Simulation summary

calcium stannate (Cmcm, No. 63), calculated at 600 K by r²SCAN → cubic forces at classical thermal displacements percent of harmonic 21, four phonon percent of heat carrying phonons scattering 12, tunnelling percent of conductivity 9
strontium yttrium oxide (Pnma, No. 62) by r²SCAN → specific heat at 300 K 0.451 J/(g K)
AlSb (F-43m), Al 2p3/2 core level by HSE06 → binding energy from the valence band top 72.92 eV
InTaS2 (P-6m2, No. 187) by r²SCAN → rms displacement along one axis at 0 K (In) 0.053 Å, rms displacement along one axis at 0 K (Ta) 0.029 Å, rms displacement along one axis at 0 K (S) 0.045 Å
γ-Cu3SbS3, p-type conduction by HSE06 + spin-orbit coupling → Seebeck coefficient at 600 K (doping 1e+18 per cm³) 695 μV/K, Seebeck coefficient at 600 K (doping 1e+19 per cm³) 497 μV/K, Seebeck coefficient at 600 K (doping 1e+20 per cm³) 303 μV/K, Seebeck coefficient at 600 K (doping 1e+21 per cm³) 130 μV/K
BeAs2 (P2_1/c, No. 14), p-type conduction by HSE06 + spin-orbit coupling → Seebeck coefficient at 900 K (doping 1e+18 per cm³) 619 μV/K, Seebeck coefficient at 900 K (doping 1e+19 per cm³) 422 μV/K, Seebeck coefficient at 900 K (doping 1e+20 per cm³) 230 μV/K, Seebeck coefficient at 900 K (doping 1e+21 per cm³) 82 μV/K
PrBi2O4I (P4/mmm, No. 123), p-type conduction by HSE06 → highest power factor over relaxation time (300 K) 17 ×10¹⁰ W/(m K² s), highest power factor over relaxation time (600 K) 33 ×10¹⁰ W/(m K² s), highest power factor over relaxation time (900 K) 60 ×10¹⁰ W/(m K² s)
CaCo2F6 (P-31m, No. 162), calculated at 300 K by r2SCAN+U → cubic forces at classical thermal displacements percent of harmonic 22, four phonon percent of heat carrying phonons scattering 9, tunnelling percent of conductivity 7